Calculated properties

Compound; Space group; Functional; Remark; RPBE energy of O2 fragments coadsorbed on neighboring sites [eV]
MgPt5As(001); P4/mmm, tetragonal; RPBE; on (001), next to Pt; -0.09
ZrAgZn(10-12); P6_3/mmc, hexagonal; RPBE; on (10−12), next to Ag, Zn and Zr; -7.36